Simulation summary

* amorphous InGaZnO4 of low density (4.75 g/cm³), In atom (bonded to 5 O; 2.97 Å from the defect) at an O vacancy (charge +2; the missing O was bonded to 1 Ga and 2 Zn; nearest metals Ga at 2.5 Å, Zn at 2.8 Å, Zn at 2.9 Å, In at 3.0 Å and Ga at 3.7 Å): DFT-r2SCAN (remark: not checked against measurements; a learned potential made the glass; without the cell's charged background, about 0.2 eV higher per unit of positive charge; with the core hole its sign may differ) initial-state contribution to the In 1s binding energy shift from the average over In atoms in the defect-free film 0.59 eV, initial-state In 1s core-level shift (CLS) from the same atom's binding energy in the pristine structure 0.52 eV
* amorphous In-Ga-Zn oxide (In:Ga:Zn = 2:1:1), In atom (bonded to 6 O; 2.69 Å from the defect) at an O vacancy (charge 0; the missing O was bonded to 2 In and 1 Ga; nearest metals In at 1.6 Å, In at 1.8 Å, In at 2.7 Å, Ga at 2.8 Å and Ga at 3.4 Å): DFT-r2SCAN (remark: not checked against measurements; a learned potential made the glass; with the core hole its sign may differ) initial-state contribution to the In 1s binding energy shift from the average over In atoms in the defect-free film 0.27 eV, initial-state In 1s core-level shift (CLS) from the same atom's binding energy in the pristine structure 0.06 eV
* a-InGaZnO (In:Ga:Zn = 2:2:1), In atom (bonded to 5 O; 3.63 Å from the defect) at interstitial H (charge +1; as a hydroxyl; nearest metals Zn at 2.5 Å, Zn at 2.7 Å, Ga at 2.8 Å, In at 2.8 Å and In at 2.9 Å): DFT-r2SCAN (remark: not checked against measurements; a learned potential made the glass; without the cell's charged background, about 0.2 eV higher per unit of positive charge; with the core hole its sign may differ) initial-state contribution to the In 1s binding energy shift from the average over In atoms in the defect-free film -0.20 eV, initial-state In 1s core-level shift (CLS) from the same atom's binding energy in the pristine structure 0.14 eV
* amorphous In2O3, In atom (bonded to 5 O; 3.58 Å from the defect) at an O vacancy holding one H (charge +1; as H on metal; the missing O was bonded to 3 In; nearest metals In at 2.0 Å, In at 2.2 Å, In at 2.5 Å, In at 3.2 Å and In at 3.7 Å): DFT-r2SCAN (remark: not checked against measurements; a learned potential made the glass; without the cell's charged background, about 0.2 eV higher per unit of positive charge; with the core hole its sign may differ) initial-state contribution to the In 1s binding energy shift from the average over In atoms in the defect-free film -0.05 eV, initial-state In 1s core-level shift (CLS) from the same atom's binding energy in the pristine structure -0.13 eV
* a-InGaZnO (In:Ga:Zn = 3:2:1), In atom (neighbours O at 2.12, 2.12, 2.14, 2.14 and 2.16 Å; nearest metal Zn at 3.07 Å; 2.2 Å from the defect) at an O vacancy (charge +2; the missing O was bonded to 2 In and 1 Ga; nearest metals In at 2.2 Å, Ga at 2.3 Å, In at 2.6 Å, In at 3.0 Å and Ga at 3.4 Å): DFT-r2SCAN (remark: not checked against measurements; a learned potential made the glass; without the cell's charged background, about 0.2 eV higher per unit of positive charge; with the core hole its sign may differ) initial-state contribution to the In 1s binding energy shift from the average over In atoms in the defect-free film 0.33 eV, initial-state In 1s core-level shift (CLS) from the same atom's binding energy in the pristine structure 0.73 eV
* a-In-Zn-O (cation ratio In:Zn = 5:1), In atom (bonded to 6 O; to 5 O without the defect; 3.64 Å from the defect) at an O vacancy (charge +2; the missing O was bonded to 3 In and 1 Zn; nearest metals Zn at 2.5 Å, In at 2.6 Å, In at 2.7 Å, In at 2.7 Å and In at 3.0 Å): DFT-r2SCAN (remark: not checked against measurements; a learned potential made the glass; without the cell's charged background, about 0.2 eV higher per unit of positive charge; with the core hole its sign may differ) initial-state contribution to the In 1s binding energy shift from the average over In atoms in the defect-free film 0.20 eV, initial-state In 1s core-level shift (CLS) from the same atom's binding energy in the pristine structure 0.18 eV
* a-InGaZnO (In:Ga:Zn = 5:1:3), In atom (bonded to 5 O; 3.78 Å from the defect) at interstitial H (charge -1; as H on metal; nearest metals In at 1.9 Å, In at 2.1 Å, Ga at 2.2 Å, Zn at 3.0 Å and Zn at 3.1 Å): DFT-r2SCAN (remark: not checked against measurements; a learned potential made the glass; usually not the lowest form at this charge; without the cell's charged background, about 0.2 eV higher per unit of positive charge; with the core hole its sign may differ) initial-state contribution to the In 1s binding energy shift from the average over In atoms in the defect-free film 0.39 eV, initial-state In 1s core-level shift (CLS) from the same atom's binding energy in the pristine structure -0.11 eV
* a-In-Ga-O (cation ratio In:Ga = 3:1), In atom (bonded to 6 O; to 5 O without the defect; 3.70 Å from the defect) at an O vacancy holding one H (charge +1; as H on metal; the missing O was bonded to 3 In and 1 Ga; nearest metals In at 2.1 Å, In at 2.4 Å, In at 2.5 Å, Ga at 3.2 Å and Ga at 3.4 Å): DFT-r2SCAN (remark: not checked against measurements; a learned potential made the glass; includes a lasting rearrangement of the glass; without the cell's charged background, about 0.2 eV higher per unit of positive charge; with the core hole its sign may differ) initial-state contribution to the In 1s binding energy shift from the average over In atoms in the defect-free film -0.14 eV, initial-state In 1s core-level shift (CLS) from the same atom's binding energy in the pristine structure -0.04 eV
* a-InGaZnO (In:Ga:Zn = 10:1:1), In atom (bonded to 5 O; 2.80 Å from the defect) at interstitial H (charge +1; as a hydroxyl; nearest metals In at 2.7 Å, In at 2.7 Å, In at 2.8 Å, In at 2.8 Å and In at 2.9 Å): DFT-r2SCAN (remark: not checked against measurements; a learned potential made the glass; without the cell's charged background, about 0.2 eV higher per unit of positive charge; with the core hole its sign may differ) initial-state contribution to the In 1s binding energy shift from the average over In atoms in the defect-free film 0.32 eV, initial-state In 1s core-level shift (CLS) from the same atom's binding energy in the pristine structure 0.21 eV
* a-In-Zn-O (cation ratio In:Zn = 1:2), In atom (with a share of the trapped electrons; neighbours O at 2.24, 2.32, 2.48 and 2.54 Å; H at 2.06 Å; nearest metal In at 2.82 Å; 2.06 Å from the defect) at an O vacancy holding one H (charge -1; as H on metal; the missing O was bonded to 1 In and 2 Zn; nearest metals Zn at 1.8 Å, Zn at 2.0 Å, In at 2.2 Å, In at 3.2 Å and Zn at 3.3 Å): DFT-r2SCAN (remark: not checked against measurements; a learned potential made the glass; it may ionize in a larger cell; metals trap two of the electrons, and in HSE06 such forms are almost never as stable as charge +1; without the cell's charged background, about 0.2 eV higher per unit of positive charge; with the core hole its sign may differ) initial-state contribution to the In 1s binding energy shift from the average over In atoms in the defect-free film 0.74 eV, initial-state In 1s core-level shift (CLS) from the same atom's binding energy in the pristine structure 0.51 eV
* amorphous In-Ga-Zn oxide (In:Ga:Zn = 1:1:2), In atom (bonded to 5 O; 2.85 Å from the defect) at interstitial H (charge -1; as a hydroxyl; nearest metals In at 2.5 Å, In at 2.6 Å, Zn at 2.6 Å, Zn at 2.8 Å and In at 2.9 Å): DFT-r2SCAN (remark: not checked against measurements; a learned potential made the glass; metals trap two of the electrons, and in HSE06 such forms are almost never as stable as charge +1; without the cell's charged background, about 0.2 eV higher per unit of positive charge; with the core hole its sign may differ) initial-state contribution to the In 1s binding energy shift from the average over In atoms in the defect-free film 0.17 eV, initial-state In 1s core-level shift (CLS) from the same atom's binding energy in the pristine structure 0.10 eV
* a-InGaZnO (In:Ga:Zn = 3:1:2), In atom (bonded to 5 O; 3.39 Å from the defect) at an O vacancy (charge 0; the missing O was bonded to 1 In, 1 Ga and 2 Zn; nearest metals Ga at 1.8 Å, Zn at 1.9 Å, Zn at 2.4 Å, In at 2.5 Å and In at 3.4 Å): DFT-r2SCAN (remark: not checked against measurements; a learned potential made the glass; with the core hole its sign may differ) initial-state contribution to the In 1s binding energy shift from the average over In atoms in the defect-free film 0.01 eV, initial-state In 1s core-level shift (CLS) from the same atom's binding energy in the pristine structure -0.01 eV